Formula & Space group & Method & Remark & Result \\
\hline
Ag1 Br6 Li2 Rh1 & #146 & DFT-HSE06 & - & calculated smallest direct band-gap energy E$_{g}$,dir 2.54 eV; calculated band gap including spin-orbit coupling 2.40 eV \\
In6 Mo1 O12 & #148 & DFT-r2SCAN & - & calculated smallest direct band-gap energy E$_{g}$,dir 2.77 eV \\
Bi1 Ga1 Hf2 Pt2 & #122 & DFT-HSE06 & - & calculated smallest direct band-gap energy E$_{g}$,dir 1.10 eV; calculated band gap including spin-orbit coupling 0.99 eV; calculated lowest direct bandgap including spin-orbit interaction 0.99 eV \\
Ac2NiCoO6 & R-3 & DFT-HSE06 & - & calculated smallest direct band-gap energy E$_{g}$,dir 1.76 eV; calculated band gap including spin-orbit coupling 0.76 eV \\
(NH4)2NaGaF6 & Fm-3m & DFT-HSE06 & - & calculated smallest direct band-gap energy E$_{g}$,dir 8.44 eV; calculated band gap including spin-orbit coupling 8.43 eV \\
Br2 Cl6 K3 W1 & #12 & DFT-HSE06 & - & calculated smallest direct band-gap energy E$_{g}$,dir 1.34 eV \\
CaI$_{2}$·2H$_{2}$O & #12 & DFT-HSE06 & - & calculated smallest direct band-gap energy E$_{g}$,dir 5.20 eV; calculated band gap including spin-orbit coupling 4.94 eV; calculated lowest direct bandgap including spin-orbit interaction 4.94 eV \\
Br2 F4 Ge1 Rb2 & #139 & DFT-HSE06 & - & calculated smallest direct band-gap energy E$_{g}$,dir 5.43 eV; calculated band gap including spin-orbit coupling 5.13 eV; calculated lowest direct bandgap including spin-orbit interaction 5.28 eV \\
Ba1 O4 Si1 Zn1 & #8 & DFT-HSE06 & - & calculated smallest direct band-gap energy E$_{g}$,dir 5.62 eV; calculated band gap including spin-orbit coupling 5.43 eV \\
Cd1 Ge2 Mg1 O6 & #15 & DFT-r2SCAN & - & calculated smallest direct band-gap energy E$_{g}$,dir 2.80 eV \\
S1 Sc1 Se1 & #2 & DFT-HSE06 & - & calculated smallest direct band-gap energy E$_{g}$,dir 1.99 eV; calculated band gap including spin-orbit coupling 1.93 eV \\
Rb3 S8 Tb3 Te1 & #166 & DFT-HSE06 & 4f levels left out & calculated smallest direct band-gap energy E$_{g}$,dir 2.64 eV; calculated band gap including spin-orbit coupling 2.43 eV; calculated lowest direct bandgap including spin-orbit interaction 2.57 eV \\
As2 Ba2 Na3 P1 Sr1 & #38 & DFT-HSE06 & - & calculated smallest direct band-gap energy E$_{g}$,dir 1.62 eV; calculated band gap including spin-orbit coupling 1.60 eV \\
Li1 Ni2 O10 P3 & #11 & r2SCAN+U & - & calculated smallest direct band-gap energy E$_{g}$,dir 4.40 eV \\
Cl7 Fr2 P1 & #225 & DFT-HSE06 & - & calculated smallest direct band-gap energy E$_{g}$,dir 2.33 eV; calculated band gap including spin-orbit coupling 1.84 eV; calculated lowest direct bandgap including spin-orbit interaction 2.32 eV \\
O6 Si2 V1 & #15 & r2SCAN+U & - & calculated smallest direct band-gap energy E$_{g}$,dir 1.05 eV \\